Computed values

[PBEsol] MgNb2O6 (Amm2) (remark: doubtful): reciprocal of the direction-averaged inverse hole effective mass = 2.557 m_e
[r2SCAN] IrCa₂H₅ (I4mm): reciprocal of the direction-averaged inverse hole effective mass = 1.021 m_e
[PBEsol] HfLa₂MgO₆ (R-3): reciprocal of the direction-averaged inverse hole effective mass = 1.051 m_e
[TASK] NbBiO₄ (Cmc2₁): reciprocal of the direction-averaged inverse hole effective mass = 1.495 m_e
[PBEsol] AgYBaSTeSe (Cmc2₁): reciprocal of the direction-averaged inverse hole effective mass = 0.373 m_e, Voigt–Reuss–Hill shear modulus = 28.82 GPa, VRH Young's modulus = 72.45 GPa, max. Γ phonon freq. (computed cell) = 249.4 1/cm, ΔH_mix relative to BaYAgSSe₂ (Cmcm) and BaYAgSTe₂ (Cmcm) = 6.562 meV per atom, Poisson's ratio (Voigt–Reuss–Hill average) = 0.257
[PBEsol] Ti₃Si₅C₈ (P3m1): reciprocal of the direction-averaged inverse hole effective mass = 0.509 m_e, Voigt–Reuss–Hill shear modulus = 82.20 GPa, VRH Young's modulus = 216.4 GPa, single-crystal elastic constant C11 = 375.1 GPa, single-crystal elastic constant C12 = 115.3 GPa
[PBEsol] NbTaAu₃Ag₃S₈ (C222): reciprocal of the direction-averaged inverse hole effective mass = 0.578 m_e, Voigt–Reuss–Hill shear modulus = 17.36 GPa, VRH Young's modulus = 44.72 GPa, max. Γ phonon freq. (computed cell) = 385.4 1/cm, ΔH_mix relative to Ag₆TaNbS₈ (P-4m2) and Au₆TaNbS₈ (P-4m2) = 1.29 meV per atom, Poisson's ratio (Voigt–Reuss–Hill average) = 0.288
[PBEsol] Zn₄Cd₄S₇Se (P3m1): reciprocal of the direction-averaged inverse hole effective mass = 0.389 m_e, Voigt–Reuss–Hill shear modulus = 22.47 GPa, VRH Young's modulus = 60.51 GPa, single-crystal elastic constant C11 = 94.32 GPa, single-crystal elastic constant C12 = 50.18 GPa
[PBEsol] WBa₂O₅ (C2/c) (remark: doubtful): reciprocal of the direction-averaged inverse hole effective mass = 2.104 m_e
[r2SCAN] MoPbSe₄ (I4₁/a): reciprocal of the direction-averaged inverse hole effective mass = 0.619 m_e
[PBEsol] GaAlTe₅ (I-4): reciprocal of the direction-averaged inverse hole effective mass = 0.381 m_e, Voigt–Reuss–Hill shear modulus = 19.66 GPa, VRH Young's modulus = 45.67 GPa, max. Γ phonon freq. (computed cell) = 314.6 1/cm, ΔH_mix relative to Ga₂Te₅ (I4/m) and Al₂Te₅ (I4/m) = 0.958 meV per atom, Poisson's ratio (Voigt–Reuss–Hill average) = 0.161
[r2SCAN] Lu₂O₂S (P6₃/mmc): reciprocal of the direction-averaged inverse hole effective mass = 1.110 m_e
[LDA] MnMg₂I₆ (C2/m) (remark: doubtful): reciprocal of the direction-averaged inverse hole effective mass = 1.484 m_e
[vdW-DF-C09] ZnBa₂O₂ClBr (I4mm): reciprocal of the direction-averaged inverse hole effective mass = 0.747 m_e
[PBEsol] Cd₃PbSeS₃ (Cm) (remark: doubtful): reciprocal of the direction-averaged inverse hole effective mass = 0.944 m_e
[r2SCAN] Hg₂SiSe₂S₂ (P1): reciprocal of the direction-averaged inverse hole effective mass = 0.898 m_e, max. Γ phonon freq. (computed cell) = 500.8 1/cm, ΔH_mix relative to Hg₂SiS₄ (I-4) and Hg₂SiSe₄ (I-4) = 1.338 meV per atom
[PBEsol] PtPN (P2₁3): reciprocal of the direction-averaged inverse hole effective mass = 0.407 m_e, Voigt–Reuss–Hill shear modulus = 136.2 GPa, VRH Young's modulus = 343.9 GPa, max. Γ phonon freq. (computed cell) = 806.6 1/cm, ΔH_mix relative to PtN₂ (Pa-3) and PtP₂ (Pa-3) = -104.7 meV per atom, Poisson's ratio (Voigt–Reuss–Hill average) = 0.263
[r2SCAN] InZnCsBr₅Cl (P1) (remark: doubtful): reciprocal of the direction-averaged inverse hole effective mass = 1.882 m_e
[GLLB-SC] Ca₂SrAs₂ (P-3m1): reciprocal of the direction-averaged inverse hole effective mass = 0.630 m_e
[LDA] HfSnO₃ (R3m): reciprocal of the direction-averaged inverse hole effective mass = 0.793 m_e, Voigt–Reuss–Hill shear modulus = 60.06 GPa, VRH Young's modulus = 158.2 GPa, single-crystal elastic constant C11 = 267.9 GPa, single-crystal elastic constant C12 = 136.3 GPa
[BLYP] SnZn₂SiN₄ (I-4): reciprocal of the direction-averaged inverse hole effective mass = 1.183 m_e
[r2SCAN+D4] Sr₄BaO₅ (C2/m) (remark: doubtful): reciprocal of the direction-averaged inverse hole effective mass = 1.512 m_e
[r2SCAN+D3(BJ)] Bi₃In₄SbS₄ (P1) (remark: doubtful): reciprocal of the direction-averaged inverse hole effective mass = 0.252 m_e
[PBEsol] Li2Ag2TiS4 (C222): reciprocal of the direction-averaged inverse hole effective mass = 0.711 m_e